According to RPBE, PbIn2 (#225) (with the lattice vectors of Mg2Pb) has a Fermi-surface average of vF of 10.17 10⁵ m/s. According to PBEsol, InScN2 (#166) ([0001] axis strained by +1.6%, remaining dimensions unchanged) has an average electron effective mass of 0.67 m_0.